Computed values

ordered LiBa0.5Sr0.5Sb [P-4m2, no. 115] by DFT-r2SCAN => density 3.680 g/cm³, mean distance to the nearest neighbour 3.265 Å, lattice constant a 5.359 Å, lattice constant c 7.579 Å, mean distance from the Li site to its 4 nearest neighbours 3.283 Å
CsTlCu2Br4 [I222] by DFT-r2SCAN => density 4.668 g/cm³, mean distance to the nearest neighbour 2.550 Å, lattice constant a 7.859 Å, lattice constant b 8.416 Å, lattice constant c 8.433 Å, mean distance from Br to its nearest neighbour 2.258 Å
PtTa [Cmcm, no. 63] by DFT-PBEsol => density 19.14 g/cm³, mean distance to the nearest neighbour 2.739 Å, lattice constant a 2.787 Å, lattice constant b 10.40 Å, lattice constant c 4.501 Å, mean distance from the Ta site to its 9 nearest neighbours 2.781 Å
ordered Mg0.25Cd0.75Ge2 [R-3m, no. 166] by DFT-r2SCAN => density 5.897 g/cm³, mean distance to the nearest neighbour 2.656 Å, lattice constant a 7.880 Å, lattice constant c 14.80 Å, mean distance from Mg to its 8 nearest neighbours 2.942 Å, mean distance from Cd to its 8 nearest neighbours 2.997 Å
Sc4PtAg3 [P4/mmm] by DFT-r2SCAN => density 7.496 g/cm³, mean distance to the nearest neighbour 2.908 Å, lattice constant a 3.378 Å, lattice constant c 13.56 Å, mean distance from the Pt site to its 8 nearest neighbours 2.851 Å
ScTiAu2 [P4/mmm] by DFT-r2SCAN => density 11.03 g/cm³, mean distance to the nearest neighbour 2.865 Å, lattice constant a 3.376 Å, lattice constant c 6.428 Å, mean distance from the Au site to its 13 nearest neighbours 3.044 Å
Ca2Al3GaTe8 [Pm] by DFT-r2SCAN => density 4.619 g/cm³, mean distance to the nearest neighbour 2.736 Å, lattice constant a 6.682 Å, lattice constant b 11.55 Å, lattice constant c 6.687 Å, β of the conventional cell 119.3 °
Ba3O2S7Sc2Zr [C2/m, no. 12] by DFT-r2SCAN => density 4.174 g/cm³, mean distance to the nearest neighbour 2.493 Å, lattice constant a 11.04 Å, lattice constant b 7.213 Å, lattice constant c 8.549 Å, β of the conventional cell 96.84 °
BGaLi2Se4 [I-4, no. 82] by DFT-r2SCAN => density 4.132 g/cm³, mean distance to the nearest neighbour 2.238 Å, lattice constant a 5.777 Å, lattice constant c 9.882 Å, mean distance from the Se site to its first shell of neighbours 2.076 Å
Ga2Al2As3Bi [Cmm2] by DFT-r2SCAN => density 5.226 g/cm³, mean distance to the nearest neighbour 2.509 Å, lattice constant a 8.255 Å, lattice constant b 8.271 Å, lattice constant c 5.836 Å, mean distance from the Bi site to its 4 nearest neighbours 2.646 Å
silicon phosphide [R3m, no. 160] by r2SCAN+D3(BJ) => density 2.421 g/cm³, mean distance to the nearest neighbour 2.254 Å, lattice constant a 3.504 Å, lattice constant c 22.86 Å, shortest distance from Si to another atom 2.254 Å; vs expt.: SiP (Cmc21): density = 2.4 g/cm³ (powder)
MgPt2Ti2 [Immm, no. 71] by DFT-r2SCAN => density 10.03 g/cm³, mean distance to the nearest neighbour 2.608 Å, lattice constant a 4.386 Å, lattice constant b 5.512 Å, lattice constant c 6.987 Å, mean distance from the Ti site to its 11 nearest neighbours 2.874 Å
B2Ni2Ta [I4/mmm, no. 139] by DFT-r2SCAN => density 11.10 g/cm³, mean distance to the nearest neighbour 2.044 Å, lattice constant a 3.315 Å, lattice constant c 8.711 Å, mean distance from the Ta site to its 16 nearest neighbours 2.620 Å
Mo2N3V [Amm2, no. 38] by DFT-PBEsol => density 8.386 g/cm³, mean distance to the nearest neighbour 2.113 Å, lattice constant a 2.755 Å, lattice constant b 2.813 Å, lattice constant c 14.56 Å, mean distance from the Mo site to its 6 nearest neighbours 2.142 Å
NbPt2Se3Te3 [P3m1, no. 156] by r2SCAN+D3(BJ) => density 8.524 g/cm³, mean distance to the nearest neighbour 2.635 Å, lattice constant a 3.773 Å, lattice constant c 17.42 Å, mean distance from the Nb site to its 6 nearest neighbours 2.811 Å
AgCd2GaO4 [Pmn21, no. 31] by DFT-r2SCAN => density 6.493 g/cm³, mean distance to the nearest neighbour 1.987 Å, lattice constant a 7.274 Å, lattice constant b 5.845 Å, lattice constant c 5.611 Å, mean distance from the O site to its 4 nearest neighbours 2.153 Å
CaNi2Si [Pmmn, no. 59] by DFT-r2SCAN => density 4.583 g/cm³, mean distance to the nearest neighbour 2.448 Å, lattice constant a 3.950 Å, lattice constant b 6.368 Å, lattice constant c 5.346 Å, mean distance from the Ca site to its 14 nearest neighbours 3.182 Å
BrClCsHgI [P21/m, no. 11] by DFT-r2SCAN => density 4.424 g/cm³, mean distance to the nearest neighbour 2.762 Å, lattice constant a 7.936 Å, lattice constant b 6.648 Å, lattice constant c 8.830 Å, β of the conventional cell 111.9 °
ClISr [P3m1, no. 156] by r2SCAN+rVV10 => density 3.716 g/cm³, mean distance to the nearest neighbour 3.031 Å, lattice constant a 4.604 Å, lattice constant c 6.086 Å, mean distance from the Sr site to its 6 nearest neighbours 3.097 Å; vs expt.: ClISr (phase not stated): density = 4.1 g/cm³ (Eu2+-doped)
Cu3Pt2Sr [P6/mmm, no. 191] by DFT-r2SCAN => density 10.94 g/cm³, mean distance to the nearest neighbour 2.661 Å, lattice constant a 5.317 Å, lattice constant c 4.144 Å, mean distance from the Cu site to its 8 nearest neighbours 2.619 Å
chalcopyrite silver aluminum diselenide by DFT-r2SCAN => density 4.947 g/cm³, mean distance to the nearest neighbour 2.462 Å, lattice constant a 5.997 Å, lattice constant c 10.93 Å, shortest distance from Ag to another atom 2.662 Å; vs expt.: density = 5.07 g/cm³ (chalcopyrite, X-ray), a = 5.95, c = 10.75 Å (chalcopyrite)
C3OV4 [Cmmm, no. 65] by DFT-r2SCAN => density 5.890 g/cm³, mean distance to the nearest neighbour 2.027 Å, lattice constant a 5.865 Å, lattice constant b 8.347 Å, lattice constant c 2.946 Å, mean distance from the V site to its 6 nearest neighbours 2.084 Å
Al4TeSe3At4 [P1] by r2SCAN+D3(BJ) => density 5.175 g/cm³, mean distance to the nearest neighbour 2.511 Å, lattice constant a 7.935 Å, lattice constant b 8.011 Å, lattice constant c 8.351 Å, mean distance from Se to its 3 nearest neighbours 2.463 Å
ordered AuSn0.5Ge0.5Te2 [Fmm2, no. 42] by DFT-r2SCAN => density 7.085 g/cm³, mean distance to the nearest neighbour 2.699 Å, lattice constant a 8.777 Å, lattice constant b 10.11 Å, mean distance from the Au site to its 4 nearest neighbours 2.775 Å
cadmium selenide [P3121, no. 152] by DFT-PBEsol (remark: doubtful: the cell may not be fully relaxed) => density 6.353 g/cm³, mean distance to the nearest neighbour 2.654 Å, lattice constant a 4.214 Å, mean distance from the Se site to its 4 nearest neighbours 2.662 Å; vs expt.: CdSe (cadmoselite, P63mc): density = 5.6738 g/cm³ (X-ray density)
AuBa3Ca [Pm-3m, no. 221] by DFT-r2SCAN => density 4.000 g/cm³, mean distance to the nearest neighbour 3.497 Å, lattice constant a 6.459 Å, mean distance from the Ba site to its 2 nearest neighbours 3.229 Å
Pd5Ag [P4/mmm] by DFT-r2SCAN => density 11.60 g/cm³, mean distance to the nearest neighbour 2.763 Å, lattice constant a 2.773 Å, lattice constant c 11.91 Å, mean distance from the Pd site to its 12 nearest neighbours 2.777 Å
CNaOP [R-3, no. 148] by DFT-r2SCAN => density 2.136 g/cm³, mean distance to the nearest neighbour 1.779 Å, lattice constant a 14.72 Å, lattice constant c 6.113 Å, mean distance from the P site to its 2 nearest neighbours 1.657 Å
KLaSSe [R3m, no. 160] by DFT-r2SCAN => density 3.900 g/cm³, mean distance to the nearest neighbour 3.044 Å, lattice constant a 4.363 Å, lattice constant c 22.40 Å, mean distance from the K site to its 6 nearest neighbours 3.313 Å
YNi2In [R-3m] by DFT-r2SCAN => density 7.423 g/cm³, mean distance to the nearest neighbour 2.615 Å, lattice constant a 4.391 Å, lattice constant c 12.90 Å, mean distance from the In site to its 6 nearest neighbours 2.591 Å
W2Se2STe [Cm] by r2SCAN+rVV10 => density 8.882 g/cm³, mean distance to the nearest neighbour 2.520 Å, lattice constant a 27.39 Å, lattice constant b 3.320 Å, lattice constant c 5.732 Å, β of the conventional cell 100.5 °
NaSbS3 [Cmc21] by rVV10 => density 3.357 g/cm³, mean distance to the nearest neighbour 2.560 Å, lattice constant a 3.675 Å, lattice constant b 16.89 Å, lattice constant c 7.680 Å, mean distance from the Na site to its 5 nearest neighbours 2.892 Å